[PET-OMat-S (machine-learned potential)] C11b MoGe₂, W incorporated on the Mo sublattice (W_{Mo}), 1 of 9 replaced: substitutional energy = 0.60 eV
[PET-MAD-S 1.6 (machine-learned potential)] CuRh₂Se₄ (copper rhodium selenide) [I4₁/amd], I incorporated on the Se sublattice (I_{Se}), 1 of 16 replaced: substitutional energy = 0.38 eV
[PBEsol] GeSi4C [P3m1], Al substituting for Ge, 1 in 4: substitutional energy = 0.07 eV
[MACE-MPA-0 (machine-learned potential)] LiFeP (lithium iron phosphide) [P4/nmm], Cl incorporated on the P sublattice (Cl_{P}), 1 of 8 replaced: substitutional energy = 1.47 eV